S adatom on a freestanding 2H-MoSe2 monolayer
functional: r2SCAN+rVV10
remark: not checked against measurements
binding energy of the free neutral atom to the sheet (positive if bound): 1.76 eV

Zr atom adsorbed on the surface of a freestanding 1T-ZrSe2 monolayer
functional: r2SCAN+rVV10
remark: depends on the cell's size; not checked against measurements
binding energy of the free neutral atom to the sheet (positive if bound): 5.27 eV

an adatom of Fe on free-standing monolayer 2H-WSe2
functional: r2SCAN+rVV10
remark: not checked against measurements
binding energy of the free neutral atom to the sheet (positive if bound): 1.29 eV

interstitial Mo atom inside a free-standing 2H-MoS2 monolayer at −2% biaxial strain
functional: HSE06 hybrid DFT
remark: the same atoms are lower as another defect; not checked against measurements
binding energy of the free neutral atom to the sheet (positive if bound): 0.10 eV

I adatom on a freestanding 2H-WS2 monolayer
functional: rev-vdW-DF2
remark: not checked against measurements
binding energy of the free neutral atom to the sheet (positive if bound): 0.62 eV

S_ads on free-standing monolayer puckered SnS
functional: r2SCAN+rVV10
remark: not checked against measurements
binding energy of the free neutral atom to the sheet (positive if bound): 2.80 eV

an adatom of Cl on free-standing monolayer 1T-HfS2
functional: r2SCAN+rVV10
remark: not checked against measurements
binding energy of the free neutral atom to the sheet (positive if bound): 0.76 eV

interstitial Se inside the layer in free-standing monolayer GaSe
functional: r2SCAN+rVV10
remark: not checked against measurements
binding energy of the free neutral atom to the sheet (positive if bound): 2.02 eV

H adatom defect in free-standing monolayer MoSi2N4
functional: r2SCAN+rVV10
remark: depends on the cell's size; not checked against measurements
binding energy of the free neutral atom to the sheet (positive if bound): 0.62 eV

adatom of H on the Se face on free-standing monolayer MoSSe (Janus 2H)
functional: r2SCAN+rVV10
remark: the same atoms are lower as another defect; not checked against measurements
binding energy of the free neutral atom to the sheet (positive if bound): 0.56 eV

K atom adsorbed on the surface of a freestanding 1T-ZrS2 monolayer
functional: rev-vdW-DF2
remark: depends on the cell's size; not checked against measurements
binding energy of the free neutral atom to the sheet (positive if bound): 2.93 eV

Na adatom on a freestanding 2H-MoTe2 monolayer
functional: HSE06 hybrid DFT
remark: not checked against measurements
binding energy of the free neutral atom to the sheet (positive if bound): 1.04 eV